Calculated properties

[rev-vdW-DF2] N₂H₄ adsorbed on Ir(111) precovered with 1.9 hfac per nm², 1.61 nm² cell, hfac: hexafluoroacetylacetonate: adsorbate net charge from Bader charge analysis = 0.46 e, change in surface work function after adsorption = -0.51 eV, ω_max of the adsorbate (harmonic) = 3365 cm-1
[rev-vdW-DF2] C2(ads) on CHC-precovered Rh(111) with a CHC areal density of 3.0 × 10^14 cm⁻², 1.01 nm² cell: adsorbate net charge from Bader charge analysis = -0.68 e, change in surface work function after adsorption = 0.11 eV, ω_max of the adsorbate (harmonic) = 1240 cm-1